crystal & system & functional & remark & energy of the final state with respect to the neutral dangling bond plus free H2 [eV] \\
\hline
near-interface Ge dangling bond with three O back-bonds at GeO2/Ge(110) & 2.0 Å into the amorphous GeO2 from interface 2, total charge 0, reaction: Ge• + H2 → Ge-H + H & r2SCAN meta-GGA & one path at one site in one model; an end point may not be fully relaxed; the end is hardly a minimum; not checked against measurements & 1.16 \\